{"formula": "Ge2 O8 Si1 Zr1", "sg": "P2/m", "xc": "GW (G0W0@PBEsol)", "theoretical band-gap energy [eV]": 3.56}
{"formula": "Ni3 Pt1 Si4", "sg": "Pm", "case": "Co-on-Ni substitution (site 2 of 3), 1 in 12", "xc": "optB88-vdW", "N(E) within ~0.4 eV of E_F [states/eV per atom]": 0.288}
{"formula": "wurtzite CdTe (11-20) surface", "case": "6.9 Å film", "xc": "SCAN", "E_vac − E_VBM [eV]": 5.68, "lab value": "CdTe (F-43m): ionisation energy 5.7 eV"}
{"formula": "rhombohedral WS2", "case": "two-dimensional structure, 2 layers", "xc": "LDA", "remark": "doubtful", "electron affinity χ [eV]": 4.13}
{"formula": "HfSi3O8", "sg": "P2/m", "case": "N substituting for O (site 2 of 4), 12.5% N", "xc": "rSCAN", "theoretical largest energy gap near the Fermi level [eV]": 0.578, "theoretical energy gap between occupied and unoccupied states [eV]": 0.000}
{"formula": "F2 H1 Li1", "sg": "R-3m", "case": "S-on-F substitution, 1 in 16", "xc": "PBE+D3", "substitutional energy [eV]": 6.20}
{"formula": "Ge1 Si5", "sg": "C2/m", "xc": "LDA", "V/N [Å³/atom]": 19.9}
{"formula": "C1 Ge1 Si1 Ti1", "sg": "P3m1", "case": "neutral C vacancy, 36-atom cell, from the pure elements", "xc": "PET-MAD-S 1.6 (machine-learned potential)", "formation energy [eV]": 0.29}
{"formula": "Mg3ZnS4", "sg": "Cmmm", "xc": "PBEsol", "average high-frequency dielectric constant": 6.374, "static refractive index n(0) averaged over directions": 2.525}
{"formula": "Br1 O1 Sb1", "sg": "P4/nmm", "xc": "r2SCANh", "theoretical largest energy gap near the Fermi level [eV]": 2.351, "theoretical energy gap between occupied and unoccupied states [eV]": 2.351}
{"formula": "Ge1 Ni1 Pt1 Si1 (010) surface", "sg": "Pmc21", "case": "11.8 Å film", "xc": "PBE", "work function [eV]": 4.48}
{"formula": "ThCr2Si2-type BaPd2As2 (100) surface", "sg": "I4/mmm", "case": "6.8 Å film", "xc": "PW91", "remark": "doubtful: it includes the strain energy of another functional's geometry", "surface energy [J/m2]": 0.77}
{"formula": "zinc blende Si0.5Ge0.5", "xc": "GFN1-xTB (tight binding)", "V/N [Å³/atom]": 23.1}
{"formula": "Ge1 Si1 Sn1 (100) surface", "sg": "C2/m", "case": "12.4 Å film, hydrogen-capped", "xc": "PBEsol", "electron affinity χ [eV]": 3.95}
{"formula": "Mo4 Ta1 Ti1 W2", "sg": "R-3m", "case": "Hf-on-Ti substitution, 1 in 4", "xc": "LDA", "substitutional energy [eV]": 0.35}
{"formula": "ZrSnS2Se2", "sg": "P2/m", "case": "sheet, 1 layer", "xc": "PET-OMAD-S (machine-learned potential)", "remark": "doubtful: it includes the strain energy of another functional's geometry", "formation energy per atom [eV atom⁻¹]": -0.88}
{"formula": "C1 Cr1 N2 Nb2", "sg": "Imm2", "xc": "PBEsol", "formation energy per atom [eV atom⁻¹]": -0.80}
{"formula": "N1 Zr1 (10-10) surface", "sg": "P63/mmc", "case": "10.9 Å film", "xc": "PW91", "remark": "doubtful: it includes the strain energy of another functional's geometry", "surface energy [J/m2]": 2.06}
{"formula": "ordered CdCl1.5Br0.5", "sg": "P3m1", "case": "Se-on-Br substitution, 1 in 4", "xc": "PBE+D3(BJ)", "remark": "doubtful: the moment doesn't fit the electron count, so bands are partly filled on this k-mesh", "cell spin magnetic moment [Bohr magnetons]": 0.778, "largest on-site spin moment [Bohr magnetons]": 0.347}
{"formula": "Al4 F3 N3", "sg": "C2", "xc": "PET-MAD-S 1.6+D3(BJ) (machine-learned potential)", "modulus of rigidity (Hill average) [GPa]": 92.44, "polycrystalline Young's modulus (Hill) [GPa]": 229.1, "Hill-averaged Poisson ratio": 0.239, "aggregate compressional wave velocity V_P [km/s]": 8.675, "shear sound speed (polycrystalline) [km/s]": 5.078, "elastic Debye temperature θ_D [K]": 789.1}
{"formula": "L21 LuCu2In (110) surface", "case": "7.0 Å film", "xc": "PBE+D3(BJ)", "N(E) within ~0.2 eV of E_F [states/eV per atom]": 0.605}
{"formula": "Ag1 Ga1 Se1 Te1 (11-20) surface", "sg": "P3m1", "case": "7.7 Å film", "xc": "PET-OMat-S (machine-learned potential)", "surface energy [J/m2]": -0.45}
{"formula": "ordered Hf0.5Ti0.5O2", "sg": "I-4m2", "xc": "PBEsol", "average high-frequency dielectric constant": 5.413, "static refractive index n(0) averaged over directions": 2.327, "double refraction (n_e − n_o)": -0.144, "lab value": "Hf0.5Ti0.5O2 (orthorhombic, Pbcn): refractive index 2.2 (film, at 550 nm, annealed, XPS Hf:Ti 0.38:0.62)"}
{"formula": "CdZn3S4", "case": "(11-20) film, about 8 Å thick (on the ordered crystal's own axes), with O for the outermost S", "xc": "HSE06@PBE", "theoretical smallest direct gap [eV]": 3.071}
{"formula": "ordered Zr0.5Hf0.5O2", "sg": "I-4m2", "xc": "PBEsol", "theoretical band-gap energy [eV]": 3.99}
{"formula": "Pb3 Se2 Te1 (100) surface", "sg": "Immm", "case": "6.7 Å film", "xc": "PBE", "remark": "doubtful", "work function [eV]": 4.45}
{"formula": "Cd2SSe", "sg": "R3m", "case": "(11-20) surface, 6.3 Å film", "xc": "PBEsol", "surface energy [J/m2]": 0.40}
{"formula": "Be1 Se2 Zn1 (11-20) surface", "sg": "P3m1", "case": "3.9 Å film", "xc": "PBE", "nearest-neighbor distance averaged over all atoms [Å]": 2.216, "height difference between the highest and lowest nuclei in the film [Å]": 2.494, "minimum interatomic distance [Å]": 2.154}
{"formula": "Ge2 Ni1 Pd1 (100) surface", "sg": "Pmn21", "case": "3.6 Å film", "xc": "PBE", "N(E) within ~0.2 eV of E_F [states/eV per atom]": 0.550}
{"formula": "Be1 Mg1 O2", "sg": "P3m1", "xc": "HSE06@PBE", "theoretical band-gap energy [eV]": 6.29}
{"formula": "Bi3 Ca8 O2 Sb1", "sg": "Amm2", "xc": "r²SCAN", "mean nearest-neighbour (NN) distance of bismuth for a coordination number of 9 [Å]": 3.334}
{"formula": "polar orthorhombic ZrO2 (100) surface", "case": "13.1 Å film", "xc": "PBEsol", "remark": "doubtful: the cells may differ in a second way, such as a distortion that only some of them made, so their differences needn't come from the stated change", "surface energy [J/m2]": 1.45, "lab value": "ZrO2 (monoclinic, P21/c): mean surface energy 1.9 J/m² (surface enthalpy, derived from calorimetric data)"}